{"formula": "Pd2TeSeO6", "sg": "Cm", "case": "+2% uniaxial strain along [010]", "xc": "HSE06", "calculated bandgap energy [eV]": 2.62}
{"formula": "Y2Fe2In", "sg": "Cmmm", "case": "-1.6% biaxial strain in the (010) plane", "xc": "SevenNet-l3i5 (machine-learned potential)", "strain energy E_s [meV/atom]": 3.355, "⟨σ_∥⟩ (tension positive) [GPa]": -1.612}